{"formula": "orthorhombic Cs2AgBr4", "sg": "Cmmm, No. 65", "case": "spin-paired calculation", "xc": "HSEsol", "average volume per atom [Å³ per atom]": 36}
{"formula": "rhombohedral LiFe2NbO6", "sg": "R3, No. 146", "xc": "r²SCAN+U", "magnetic moment [μB/atom]": 0.0}
{"formula": "Tc3Al", "sg": "P4/mmm", "xc": "r²SCAN", "magnetic moment [μB/atom]": 0.0}
{"formula": "tetragonal YNiB4", "sg": "I4/mmm, No. 139", "xc": "derived from the RPA on formation and cohesion (on PBEsol's orbitals)", "gravimetric heat of formation (RPA, exothermic positive) [kJ/g]": 1.799}
{"formula": "Ta", "sg": "Fd-3m", "xc": "GGA-PBE", "magnetic moment [μB/atom]": 0.0}
{"formula": "Rb2Sr4PbBi2", "sg": "P-3m1", "xc": "r²SCAN", "magnetic moment [μB/atom]": 0.0}
{"formula": "cubic Re (rhenium)", "sg": "Pm-3n, No. 223", "case": "spin-paired calculation", "xc": "GGA-PBE", "E_f [eV/atom]": 0.2}
{"formula": "orthorhombic TaMnAs2F", "sg": "Ima2, No. 46", "xc": "r²SCAN+rVV10", "magnetic moment [μB/atom]": 0.0}
{"formula": "cubic HeFe2F6", "sg": "Fm-3m, No. 225", "xc": "r²SCAN+U", "energy gain of the FM state over the most stable alternative spin configuration [meV per magnetic atom]": -172.6}
{"formula": "Sr4NiCo2O9", "sg": "Cm", "xc": "r²SCAN", "magnetic moment [μB/atom]": 0.0}
{"formula": "tetragonal UNi2Si3", "sg": "I4/mmm, No. 139", "xc": "r²SCAN", "average volume per atom [Å³ per atom]": 15}
{"formula": "cubic Os2VAl", "sg": "Fm-3m, No. 225", "xc": "r²SCAN", "average volume per atom [Å³ per atom]": 13}
{"formula": "orthorhombic HfTaN3", "sg": "Cmcm, No. 63", "case": "wavelength: 633, thickness: 10", "xc": "r²SCAN, for the best-conducting or the mean polarisation", "photon energy at which the interband ε_2 reaches 1 for the best-conducting or the mean polarization [eV]": 0.84}
{"formula": "cubic Eu2TiWO6", "sg": "Fm-3m, No. 225", "xc": "r²SCAN", "remark": "the magnetic order is undecided", "magnetic moment [μB/atom]": 1.4}
{"formula": "YNiB", "sg": "P63/mmc", "xc": "GGA-PBE", "density [g/cm³]": 5.91, "energy above the convex hull of competing phases [meV atom⁻¹]": 148, "cohesive energy [eV/atom]": 5.45, "total density of states (TDOS) at E_F [per eV per atom]": 0.93}
{"formula": "tetragonal HfAg", "sg": "P4/nmm, No. 129", "case": "spin-paired calculation", "xc": "r²SCAN", "density [g/cm³]": 12.06, "cohesive energy [eV/atom]": 4.69, "total density of states (TDOS) at E_F [per eV per atom]": 0.36}